DFT results

MACE-MPA-0 (machine-learned potential) predicts that the (100) surface of Ti2PdSi2 [P4/mbm] (12.4 Å film) has a surface formation energy of 2.0 J m⁻². BEEF-vdW predicts that a (110)-oriented surface of ScIrCoGa [F-43m] (10.7 Å thick) (remark: doubtful: it includes the strain energy of another functional's geometry) has a surface formation energy of 1.7 J m⁻². r2SCAN gives the (010) surface of VHf3NbC5 [Imm2] (9.0 Å film) a surface formation energy of 1.6 J m⁻². PBEsol predicts that a (001)-oriented surface of Sn2HgBi2 [P-1] (17.2 Å thick) has a surface formation energy of 0.5 J m⁻². BEEF-vdW gives a (110)-oriented surface of TaNb2Al9 [C2/m] (10.5 Å thick) (remark: doubtful: it includes the strain energy of another functional's geometry) a surface formation energy of 2.2 J m⁻². TM gives a (100)-oriented surface of NbMoN [P4/nmm] (10.8 Å thick) (remark: doubtful: it includes the strain energy of another functional's geometry) a surface formation energy of 3.5 J m⁻². HSEsol+SOC predicts that a (11-20)-oriented surface of BaNiGe2 [R-3m] (4.1 Å thick) (remark: doubtful: it includes the strain energy of another functional's geometry) has a surface formation energy of 0.9 J m⁻². r2SCAN+D3(BJ) predicts that the (010) surface of SrGa2Al [Pnma] (10.4 Å film) has a surface formation energy of 1.1 J m⁻². r2SCAN predicts that a (100)-oriented surface of In2AsSb [P4/nmm] (5.7 Å thick) (remark: doubtful: it includes the strain energy of another functional's geometry) has a surface formation energy of 0.3 J m⁻². PBEsol predicts that a (10-10)-oriented surface of Ti2ZnN [P6_3/mmc] (5.2 Å thick) has a surface formation energy of 2.2 J m⁻². HISS predicts that the (101) surface of Ti3RuZn2 [P4/mmm] (8.8 Å film) (remark: doubtful: it includes the strain energy of another functional's geometry) has a surface formation energy of 2.4 J m⁻². r2SCAN+D4 predicts that the (11-20) surface of AcGaF6 [R-3m] (10.7 Å film) has a surface formation energy of 0.5 J m⁻². PBEsol gives a (001)-oriented surface of RbSmC2O6 [C2/c] (6.7 Å thick) a surface formation energy of 0.3 J m⁻². vdW-DF2 predicts that a (10-10)-oriented surface of ScZrIn [P6_3/mmc] (13.0 Å thick) (remark: doubtful: it includes the strain energy of another functional's geometry) has a surface formation energy of 1.1 J m⁻². LDA predicts that the (11-20) surface of CoAl5 [P-3m1] (8.4 Å film) (remark: doubtful: it includes the strain energy of another functional's geometry) has a surface formation energy of 1.4 J m⁻². HSE06 gives a (311)-oriented surface of L12 VRh3 (6.8 Å thick) (remark: doubtful: it includes the strain energy of another functional's geometry) a surface formation energy of 2.8 J m⁻².